First-principles data

Compound; Case; Functional; Remark; Result
cyclo[CH2CHCHCHCHCH]* → C6H6* + H* on Ru(10-11); -; RPBE//rev-vdW-DF2; not checked against measurements; energy change of the surface reaction, each species adsorbed on its own -0.60 eV
a-SiO2 slab with 4.1 surface OH per nm²; "reaction O-H* + ZrCp(NMe2)3 → O-Zr(C5H5)(NMe2)2* + HNMe2 (with further changes of bonds; ZrCp(NMe2)3 = (cyclopentadienyl)tris(dimethylamido)zirconium), 1.45 nm² cell"; r2SCAN+rVV10; "not checked against measurements; one patch of a glass that a learned potential made; the gaseous product is hardly bound there; the slab has a lower form"; ΔE, separated reactants → adsorbed products -2.05 eV